When Mn5Te4 in I4/m (spin-restricted) is calculated with DFT-PBEsol, the volume is 17.2 Å³ per atom.